Calculated properties

AM05 predicts that LaO2 [Amm2] has a theoretical E_gap of 2.18 eV.
r2SCAN0 gives SrZnP [C2/m] a cell volume per atom of 23.7 Å3/atom.
PET-MAD-S 1.6+D3(BJ) (machine-learned potential) gives Ag2HgSiS2Se2 [Fmm2] an E_form of -0.38 eV atom⁻¹.
HSE06 gives Au2InZn3 [P-4m2] (on the lattice of Au2InAl3) a theoretical E_gap of 0.00 eV.
PBEsol gives ordered Mg0.875Hg0.125O [Cmmm] (remark: without LO-TO splitting) a highest optical phonon frequency at Γ of 625 cm^-1.
WC predicts that Pt2IrGe [Fmmm] has a DOS within ~0.2 eV of EF of 0.668 states/eV per atom.
r2SCAN gives scheelite HfGeO4 (+1.2% biaxial strain in the (001) plane) a theoretical lowest direct bandgap of 4.906 eV.
LDA predicts that AsSb3STe5 [R3m] (remark: doubtful: the gap is so narrow that the bands may be inverted) has an electron effective mass m* of 0.10 m_e.